Simulation summary

| formula | space group | case | functional | remark | specific surface energy [J/m^2] |
|---|---|---|---|---|---|
| ScCo<sub>4</sub>Ge<sub>6</sub> | #121 | (112)-oriented surface, without spin polarization | r²SCAN | - | 1.4 |
| sulvanite copper niobium sulfide | - | (110)-oriented surface | r2SCAN+rVV10 | - | 0.8 |
| antimony monoiodide | #12 | (20-1)-oriented surface | r2SCAN+rVV10 | - | 0.2 |
| CdGa<sub>4</sub>As<sub>4</sub>S | #160 | (11-26)-oriented surface | r2SCAN+rVV10 | may be polar | 1.0 |
| Sc<sub>2</sub>Ni<sub>6</sub>B | #225 | (100)-oriented surface | r²SCAN | - | 2.1 |
| antimony selenobromide | #62 | (001)-oriented surface | r2SCAN+rVV10 | - | 0.3 |
| GdZnIn | #194 | (10-13)-oriented surface | r²SCAN | - | 1.1 |
| YTaN<sub>2</sub> | #62 | (014)-oriented surface | r²SCAN | - | 2.0 |
| KZnSb | P-6m2 | (11-21) surface | r²SCAN | - | 0.5 |
| Ti<sub>3</sub>CO | #15 | (101)-oriented surface | r²SCAN | - | 1.7 |
| InAsO<sub>3</sub> | #160 | (11-20)-oriented surface | r²SCAN | - | 0.9 |
| NaLaTa<sub>2</sub>O<sub>7</sub> | #119 | (001)-oriented surface | r²SCAN | may be polar | 1.5 |
| Mn2CoAl2B2 | Cmmm | (150) surface | r²SCAN | - | 2.4 |
| ZrMnAl | #38 | (100)-oriented surface | r²SCAN | - | 1.8 |
| Er3ZrN4 | Cmmm | (010) surface | r²SCAN | - | 1.4 |
| RbBiO<sub>2</sub> | #15 | (110)-oriented surface | r²SCAN | - | 0.3 |